First-principles data

hydrogenated amorphous silicon carbide (SiC:H) with 42% H (modelled as Si40C44H60), reaction Si-Si + HCl → Si-Cl + H-Si of one molecule with one Si-Si bond, at one 2.4 Å bond picked as typical, with the attacked Si bonded to 1 H, 1 C and 2 Si, and the leaving Si to 3 C and 1 Si at angles of 89°, 111° and 119° to the bond by rev-vdW-DF2 on r2SCAN+rVV10 geometries (remark: the same calculation in r2SCAN+rVV10 missed its lab check on reaction energies; the glass is a bond-switching model) → reaction energy (from the free gas and the empty glass, negative if favourable) 0.70 eV
CHCHCHCCCHO adsorbate on Ru(101̄1) by rev-vdW-DF2 → shortest bond from adsorbate C to surface Ru 2.06 Å, shortest bond from adsorbate O to surface Ru 2.07 Å, longest C-C bond length within the adsorbate 1.46 Å, C-O bond length within the adsorbate 1.29 Å
7-cation-layer free-standing (100) slab of NaCl-type MgO (Fm-3m), uncovered surfaces, 3×3 periodic cell by r2SCAN+rVV10 (remark: not checked against measurements) → surface stress along the cell's 8.88 Å edge (positive if tensile) 3.58 N/m, surface stress perpendicular to the cell's 8.88 Å edge (positive if tensile) 3.58 N/m, magnitude of the shear surface stress along the cell's 8.88 Å edge 0.00 N/m
a 4-atom Mo cluster on bare cubic TaN(100), distorted, unreacted with the surface by RPBE (remark: the same calculation in r2SCAN+rVV10 missed its lab check; rests on an intact structure that is metastable against reacting with the surface; a soft, vacancy-free slab, unlike the real crystal) → energy of the heaped or upright form less the flat-lying form 1.54 eV
AlAu (P2₁/m), gold-on-aluminum-site plus aluminum monovacancy pair, cell_angle_beta 92 by RPBE (remark: the same calculation in r2SCAN missed its lab check on diffusion in compounds; a lower path may exist) → migration barrier (across (001)) 0.91 eV, activation energy of diffusion, formation plus migration (across (001), stoichiometric crystal at 300 °C) 2.55 eV, migration barrier counted from the lowest metastable state on its path (across (001)) 0.76 eV
pseudomorphic rhodium on nickel (100) by RPBE (remark: the same calculation in r2SCAN+rVV10 missed its lab check on wetting) → energy per atom to add monolayer 3 from the unstrained bulk metal 0.25 eV
dysprosium-doped HfO₂ in the polar Pca2_1 phase, Dy on 6.25% of cation sites with compensating V_O on 1.56% of O sites, zero stress, single Hf₃₀Dy₂O₆₃ SQS, single domain, axis 1 ∥ long axis, axis 3 ∥ P (fluorite reference) by LDA (remark: not checked against measurements) → piezoelectric constant d33 -2.7 pm/V, piezoelectric constant d31 -0.8 pm/V, piezoelectric constant d32 -2.1 pm/V, piezoelectric constant d15 -1.3 pm/V, piezoelectric constant d24 7.6 pm/V, piezoelectric constant d33,f of a clamped film (along c) -3.68 pm/V
NiSi (Pnma), silicon-on-nickel-site plus nickel monovacancy pair by PBEsol (remark: the same calculation in r2SCAN missed its lab check on diffusion in compounds) → effective formation energy (stoichiometric crystal at 300 °C) 3.45 eV
gaseous SiH(NSi2H6), name: (disilylamido)hydridosilicon by ωB97X-D3(BJ) → Si-H distance (center to ligand) 1.537 Å, Si-N distance (center to ligand) 1.725 Å, H-Si-N angle (at the central atom) 95 degrees
Al₃Ti (I4/mmm), Ta substituting for Al (Ta_Al), lowest-energy inequivalent site by r2SCAN (remark: not checked against measurements) → solution energy (against bulk Ta and bulk Al) 0.66 eV
SiHN(C(CH₃)(NCH₃))(CH₃)* → SiN(C(CH₃)(NCH₃))(CH₃)* + H* on the Rh(111) surface by RPBE//rev-vdW-DF2 (remark: not checked against measurements) → reaction energy (each species adsorbed separately) -0.51 eV
amorphous Si₃N₄ surface with 4.3 NH₂ and 4.3 NH groups per nm², I atom (in HfI3; bonded to Hf; one of 3 alike) of reacted HfI4 (split into HfI3 (on N) and I (on Si)), surface concentration Γ = 0.86 nm⁻² by r2SCAN+rVV10 (remark: one small patch, and a learned potential made the glass; the surface is metastable, as it has a lower form; other products may be lower) → bond length I-Hf 2.85 Å, height above the adsorbate-free surface's top heavy atom 1.0 Å
non-crystalline In–Ga–Zn oxide with [In]:[Ga]:[Zn] = 1:4:1, O atom (neighbours Ga at 1.83 Å (which has 5 O), Ga at 1.90 Å (3 O), Ga at 1.92 Å (5 O); 2.64 Å from the defect) at an O vacancy holding one H (charge -1; as H on metal; the missing O was bonded to 1 In and 2 Ga; nearest metals Ga at 1.4 Å, In at 1.9 Å, Ga at 2.1 Å, In at 3.4 Å and Ga at 3.5 Å) by r2SCAN (remark: such values missed their lab check; a learned potential made the glass; metals trap two of the electrons, and in HSE06 such forms are almost never as stable as charge +1) → quadrupole coupling C_Q of ¹⁷O 5.34 MHz, field-gradient asymmetry η 0.30
Pt(111) bearing 3.7 terrace F per nm², etch step *PtF2 + *F → PtF3(g) (the Pt is an adatom, and takes F from the terrace), 1.07 nm² surface cell by r2SCAN+rVV10 (remark: not checked against measurements; its electronic state is in doubt; the open-shell product is less sure) → reaction energy (to the separated products) 3.46 eV, desorption energy of the gaseous product 3.68 eV
the gas-phase reaction P(NMe2) → P + NMe2 by ωB97M-V//PBE0-D3(BJ) in PySCF (remark: not checked against measurements) → bond dissociation enthalpy at 298 K 295.9 kJ/mol
CCCCC surface species on a CoSi₂(111) slab with silicon termination by RPBE//rev-vdW-DF2 (remark: the same calculation in rev-vdW-DF2 missed its lab check; the surface itself rearranges) → formation energy (against CH4(g) and H2(g)) 11.00 eV